First-principles data

Compound  Symmetry  experiment  Theory  Shear modulus G [GPa]  Young modulus [GPa]  Poisson's coefficient ν  D_calc [g/cm^3]  Bulk modulus under hydrostatic loading [GPa]  Universal anisotropy factor AU
Ti2Pt9Sn  P4/mmm, tetragonal  -  r²SCAN  88.6  237  0.34  17.6  241  0.24
V4FeRu  P4/mmm, tetragonal  -  r²SCAN  97.7  249  0.27  7.67  182  0.06
Ag3Sc3ZrSe8  R-3m, rhombohedral  -  r²SCAN  16.2  44.4  0.37  5.61  56.6  5.4
La2Al2Ge  Cmcm, orthorhombic  -  r²SCAN  45.6  112  0.22  5.19  66.7  0.27
W4Ni2C  Fd-3m  -  r²SCAN  154  401  0.30  16.2  329  0.03
Cs-I  -  shear modulus = 0.647 GPa (A2 (bcc)), Young's modulus = 1.69 GPa (bcc), Poisson's ratio = 0.3 (bcc), density = 1.873 g/cm³ (at STP), bulk modulus = 2 GPa (300 K)  r²SCAN  0.7  1.8  0.34  1.79  1.8  3.0
Ba2Pd4Ga3Si  P-4m2, tetragonal  -  r²SCAN  16.6  46.0  0.39  7.42  67.8  4.8
GeIrS  P21/c, monoclinic  -  r²SCAN  98.0  243  0.24  9.85  155  0.36